Calculated properties

According to HSE06, scandium incorporated on the strontium sublattice (13-fold site) in ordered Ba2.5Sr2.5Mg in C2/m, No. 12 (1 in 15) has an energy of substitution of 1.30 eV.
According to WC, Sr2AlBiO6 in P21/c, No. 14 has a theoretical largest spacing between adjacent energy levels near the Fermi level of 2.931 eV and a theoretical E_LUMO − E_HOMO of 1.010 eV.
At the PET-OMAD-S (machine-learned potential) level, Hf substituting for Mo in TiTaMoRu in F-43m (1 in 8) shows an energy of substitution of 0.99 eV.
According to PET-OMat-S (machine-learned potential), MgScHf in P4/nmm, No. 129 has an elastic stiffness constant C44 of 47.21 GPa, a VRH Poisson's ratio of 0.287, a longitudinal wave velocity of the polycrystalline aggregate of 4.015 km s⁻¹, a shear sound speed (polycrystalline) of 2.195 km s⁻¹ and a Debye temperature derived from elastic moduli of 256.2 K.
At the r2SCAN level, the neutral molybdenum vacancy in Nb4MoCN4 in P3m1, No. 156 (40-atom cell, from the pure elements) shows an E_form of 5.03 eV.
According to DSH, iron incorporated on the molybdenum sublattice (site 3 of 3) in WMo3S6Te2 in P3m1, No. 156 (8.33% Fe) (remark: doubtful: the moment doesn't fit the electron count, so bands are partly filled on this k-mesh) has a theoretical E_LUMO − E_HOMO of 0.000 eV, a total magnetization of the cell of 2.503 μB and a maximum local spin moment of 3.843 μB.
According to PBEsol, Ga7AlN5As3 in Cm, No. 8 (remark: doubtful: it relaxed to a cell whose proportions differ from the given one's by over 8%) has a N(E) within ~0.4 eV of EF of 0.120 states/eV per atom.
According to LDA, tin incorporated on the selenium sublattice in hexagonal ZnSe (1 in 18) (remark: doubtful) has a total magnetization of the cell of 0.112 μB and a maximum local spin moment of 0.047 μB.
According to HSE06, Au8AgIn2 in Immm has a theoretical VBM–CBM gap of 0.00 eV.
At the r2SCAN level, a neutral Al vacancy (next to 2 Al and 3 Ni) in Y3NiAl3 in P-1 (28-atom cell) shows a N(E) within ~0.4 eV of EF of 0.771 states/eV per atom.
At the GAM level, Sc2InN3 (010) in C2/c, No. 15 (9.6 Å film) shows an ionization energy of 4.11 eV.
At the r2SCAN level, carbon incorporated on the oxygen sublattice (site 3 of 4) in La4Al3O10 in I4/mmm, No. 139 (5% C) shows a N(E) within ~0.4 eV of EF of 0.018 states/eV per atom.
According to BLYP, a neutral cadmium-on-tin antisite in Cd2SnO4 in C2/m, No. 12 (28-atom cell) has a theoretical E_LUMO − E_HOMO of 0.000 eV.
According to MEAM (force field), MnCo4 in I4/m has an atomic volume of 11.2 A^3/atom.
At the r2SCAN level, NbCo3C4 in Pm-3m, No. 221 shows a ΔHf of 0.53 eV per atom.
At the r²SCAN+rVV10 level, SrCo2N2 in I4/mcm shows a ΔHf of -0.38 eV per atom.
At the PBEsol level, a (110) film of Mg2Sc2MnS6 (about 10 Å thick (on the ordered crystal's own axes)) shows a total magnetic moment per atom of 0.45 μB/atom.
At the PBEsol level, AgGaSTe (010) in Cc, No. 9 (4.2 Å film) shows an ionization energy of 5.67 eV.
According to r²SCAN-L, CrTi2TaN4 in P2/m, No. 10 has a total magnetic moment per atom of 0.25 μB/atom.
According to MACE-MPA-0 (machine-learned potential), SrPbSn2O6 in I-42m, No. 121 has an atomic volume of 13.8 A^3/atom.
At the r2SCAN level, the neutral hafnium vacancy in Y2HfP3 in I4/mmm, No. 139 (30-atom cell, from the pure elements) shows an E_form of 3.44 eV.
At the r2SCAN level, Sc substituting for Ta in TaW2Mo in P4/mmm (1 in 8) shows an energy of substitution of 1.19 eV.
According to PBEsol, InGa2N2As (010) in Imm2, No. 44 (5.4 Å film) has a surface energy σ of 0.95 J m-2.
According to MACE-MPA-0+D3(BJ) (machine-learned potential), phosphorus incorporated on the sulfur sublattice (site 2 of 2) in Cd2Zn2S3Se in Amm2, No. 38 (1 in 12) has an energy of substitution of 1.56 eV.